DFT results

* orthorhombic Co2 O6 Pa1 Tl1 [Cmcm]: hybrid DFT (HSE06) calculated minimum direct band gap 3.33 eV, calculated band gap including spin-orbit coupling 3.20 eV
* triclinic ordered Hf₀.₇₅Ti₀.₂₅O₂ [P1̄]: hybrid DFT (HSE06) calculated minimum direct band gap 4.65 eV, calculated band gap including spin-orbit coupling 4.59 eV, calculated min. direct gap (incl. SOC) 4.65 eV